revTPSS run on Zn3PBi [Pmm2] finished: DOS near EF (about ±0.2 eV) = 0.244 states/eV per atom
DFT (r2SCAN) run on ordered Hf0.25Ti0.25Zr0.5O2 [I-42m], -0.75% uniaxial strain along [001] finished: CBM effective mass = 2.92 mₑ
vdW-DF-cx run on ordered Mg0.375Cd0.375Zn0.25S [C2/m] finished: ΔEf = -1.13 eV per atom
PW91 run on Sn2Cu3Ni2Co [Pm], +1.5% uniaxial strain along [100] finished: DOS near EF (about ±0.2 eV) = 0.598 states/eV per atom
MACE-MPA-0 (machine-learned potential) run on Zr2LuYO7 [Imma] finished: ΔEf = -3.57 eV per atom
PET-OMat-S (machine-learned potential) run on IrPd [R-3m], -1.2% biaxial strain in the (0001) plane finished: elastic strain energy = 6.514 meV per atom, half-trace of the in-plane stress tensor (compression negative) = -6.013 GPa
DFT (PBE) run on ReO3-type WO3, -1% biaxial strain in the (001) plane (remark: doubtful) finished: directional harmonic mean hole mass ⟨1/mh*⟩⁻¹ = 1.731 mₑ
PET-MAD-S 1.6 (machine-learned potential) run on WTaCN [Pmn21] finished: K0 = 290 GPa